{"compound": "gas-phase electron–GeBr3I collision process yielding the GeBr2I⁺ fragment ion, a neutral Br atom and 2 free electrons", "method": "PBE0-D3(BJ)//ωB97X-D3(BJ)", "remark": "not checked against measurements", "thermochemical threshold energy at 0 K [eV]": 10.92}
{"compound": "the gas-phase dissociative ionization e⁻ + W(C2H4)(CO)5 → W(CO)5 + C2H4⁺ + 2 e⁻", "method": "r²SCAN-D4//ωB97X-D3(BJ)", "remark": "not checked against measurements", "thermochemical threshold energy at 0 K [eV]": 11.61}
{"compound": "OH⁻ formation from TeO2(OH)2 by gas-phase DEA with loss of neutral TeO2(OH)", "method": "ωB97M-V//ωB97X-D3(BJ)", "remark": "not checked against measurements", "thermochemical threshold energy at 0 K [eV]": 0.96}
{"compound": "dissociative attachment process e + LaCl3(AsH3) → Cl⁻ + LaCl2(AsH3) in the gas phase", "method": "B2GP-PLYP-D3(BJ)//ωB97X-D3(BJ)", "remark": "not checked against measurements", "thermochemical threshold energy at 0 K [eV]": 2.08}